r2SCAN run on HfZrO (Pmn2₁) finished: magnetization M = 0.00 μB/atom
r²SCAN+rVV10 run on Sr4BiNTe (I4mm) finished: magnetization M = 0.00 μB/atom
r²SCAN+rVV10 run on NdSiS₃ (P2₁/c) (remark: 4f moments left out) finished: magnetization M = 0.00 μB/atom
r2SCAN run on YZr4N5 (I4/m) finished: magnetization M = 0.00 μB/atom
r²SCAN+rVV10 run on chalcopyrite LiGaSe₂ finished: magnetization M = 0.00 μB/atom
r2SCAN run on Li2SeO4 (R-3) finished: magnetization M = 0.00 μB/atom
r²SCAN+U run on Ca₂Cu(PO₄)₂ (P1̄) finished: magnetization M = 0.00 μB/atom
r2SCAN run on TiBi₂H (R3m) finished: magnetization M = 0.00 μB/atom
r2SCAN run on Cu2HgIn2S5 (Cm) finished: magnetization M = 0.00 μB/atom
r2SCAN run on K2Ga2Sb2O7 (P-3) finished: magnetization M = 0.00 μB/atom
r²SCAN+rVV10 run on BaGa₂As₂ (P2₁/c) finished: magnetization M = 0.00 μB/atom
r2SCAN run on Au₃Ge (I4/mmm) finished: magnetization M = 0.00 μB/atom
r²SCAN+rVV10 run on orthorhombic LaYO₃ finished: magnetization M = 0.00 μB/atom
r2SCAN run on Ba3Bi2V3O14 (P-1) finished: magnetization M = 0.00 μB/atom
r2SCAN run on Li2MnV(PO4)2 (P21/m) finished: magnetization M = 0.00 μB/atom
r2SCAN run on Sr₂InAl₃ (Cm) finished: magnetization M = 0.00 μB/atom
r²SCAN+rVV10 run on Zn₃Te₂Se (Cc) finished: magnetization M = 0.00 μB/atom
HSE06 run on LiSnCl₃ (R3c) finished: magnetization M = 0.00 μB/atom
r²SCANh run on Ga₄TiO₈ (C2/m) finished: magnetization M = 0.00 μB/atom
r2SCAN run on La₆ZrO₁₂ (R3̄) finished: magnetization M = 0.11 μB/atom
r2SCAN run on NbFe₃Ni₁₂ (Im3̄m) finished: magnetization M = 0.97 μB/atom
r2SCAN run on RaCa₂Y₆O₁₂ (P6̄) finished: magnetization M = 0.00 μB/atom
r²SCANh run on SrMg₂Ga₂N₄ (Cm) finished: magnetization M = 0.00 μB/atom
r2SCAN run on Ca₃Ni₆RuB₂ (R3̄m) finished: magnetization M = 0.00 μB/atom
r²SCAN+U+rVV10 run on Li₄CoSbO₆ (C2) finished: magnetization M = 0.00 μB/atom
r2SCAN run on K₂MnCr₂S₆ (Cm) (remark: the magnetic order is undecided) finished: magnetization M = 0.82 μB/atom
r²SCAN+U run on SrNb2V2O11 (Cm) finished: magnetization M = 0.00 μB/atom
r²SCAN+rVV10 run on Ba8P5Br (I-4) finished: magnetization M = 0.00 μB/atom
PBE0 run on TlBiF₄ (P2₁/m) finished: magnetization M = 0.00 μB/atom
r2SCAN run on U₂Co₃Ge (P6₃/mmc) (remark: the magnetic order is undecided) finished: magnetization M = 0.00 μB/atom
r2SCAN run on Li4Ca3Ge2N6 (C2/m) finished: magnetization M = 0.00 μB/atom
r2SCAN run on Hf5Bi4 (I4/m) finished: magnetization M = 0.22 μB/atom